Simulation summary

Q: What does HSE06 give for the H$_{\mathrm{i}}$–Ta$_{\mathrm{Hf}}$ complex in ordered Hf$_{0.5}$Zr$_{0.5}$O$_{2}$ (Pc) (polar orthorhombic phase, Hf and Zr in alternate (001) planes, charge -1, spin 1/2, about C1 symmetry, nucleus: H with 1 Ta at 1.82 Å, 1 Zr at 2.02 Å and 1 Hf at 2.44 Å, part of the defect, 1.82 Å from the atom with the most spin)?
A: The ¹H principal hyperfine coupling constant (smallest in magnitude) is -9.22 MHz, the intermediate-magnitude principal value of the ¹H hyperfine tensor is -27.9 MHz and the largest-magnitude principal value of the ¹H hyperfine tensor is -37.6 MHz.

Q: What does HSE06 give for the H$_{\mathrm{i}}$–Ge$_{\mathrm{La}}$ complex in hexagonal lanthanum(III) oxide (charge +1, spin 1/2, about Cs symmetry, nucleus: H with 1 O at 0.98 Å and 4 La at 2.88 to 2.91 Å, part of the defect, 2.31 Å from the atom with the most spin) (remark: this charge is never the stable one)?
A: The ¹H principal hyperfine coupling constant (smallest in magnitude) is -15.9 MHz, the intermediate-magnitude principal value of the ¹H hyperfine tensor is -16.2 MHz and the largest-magnitude principal value of the ¹H hyperfine tensor is 18.7 MHz.

Task: estimate the HSE06 result for the H$_{\mathrm{i}}$–Be$_{\mathrm{Ga}}$ complex in beta-gallia (C2/m) (charge +1, spin 1/2, on the Ga site with 4 O at a mean 1.84 Å, about C1 symmetry, nucleus: H with 1 O at 0.97 Å, part of the defect, 3.14 Å from the atom with the most spin).
Answer: ¹H principal hyperfine coupling constant (smallest in magnitude) -1.50 MHz, intermediate-magnitude principal value of the ¹H hyperfine tensor -3.41 MHz and largest-magnitude principal value of the ¹H hyperfine tensor 3.46 MHz

Q: What does HSE06 give for the H$_{\mathrm{i}}$–Si$_{\mathrm{Al}}$ complex in theta-aluminium oxide (charge +1, spin 1/2, on the Al site with 4 O at a mean 1.77 Å, about C1 symmetry, nucleus: H with 1 O at 1.41 Å, part of the defect and with the most spin) (remark: this charge is never the stable one)?
A: The ¹H principal hyperfine coupling constant (smallest in magnitude) is 709 MHz, the intermediate-magnitude principal value of the ¹H hyperfine tensor is 723 MHz and the largest-magnitude principal value of the ¹H hyperfine tensor is 760 MHz.